First-principles data

Task: estimate the r2SCAN-D4//ωB97X-D3(BJ) result for the gas-phase reaction RuO4 + Si(OH)(OSiH3)3 → RuO3(OSi(OSiH3)3)(OH) (second reactant: a molecular model of a lone silanol; surface modeled: silica) (remark: not checked against measurements; a species has a lower, rearranged form).
Answer: heat of reaction ΔH at 298 K 80.6 kJ/mol

Task: estimate the DD-RSH-CAM result for Br on Se's site in 2H-MoSe2 (P63/mmc) (remark: a charge may not be stable; this method missed its lab check).
Answer: trap level Et − Ev (−1/0) 1.31 eV and trap depth Ec − Et (−1/0) 0.08 eV

Q: What does transition-state theory with Eckart tunneling on ωB97M-V//ωB97X-D3(BJ) give for the gas-phase silylation MoCp(CO)2(NO) + SiH4 → Mo(SiH3)(CO)2(NO) + CpH (remark: not checked against measurements)?
A: The log10 of the high-pressure-limit rate constant (cm³ molecule⁻¹ s⁻¹) at 100 °C is -46.8, the log10 of the high-pressure-limit rate constant (cm³ molecule⁻¹ s⁻¹) at 200 °C is -39.7, the log10 of the high-pressure-limit rate constant (cm³ molecule⁻¹ s⁻¹) at 300 °C is -35.1 and the log10 of the high-pressure-limit rate constant (cm³ molecule⁻¹ s⁻¹) at 400 °C is -31.8.

Task: estimate the ωB97M-V//r2SCAN+rVV10 result for butylphosphonic acid adsorbed on non-crystalline Ta2O5 with 4.7 surface OH groups per square nanometer (simulation cell cross-section 1.27 nm²) (remark: not checked against measurements; one patch of a glass that a learned potential made; the slab has a lower form).
Answer: molecular adsorption energy (negative if bound) -2.26 eV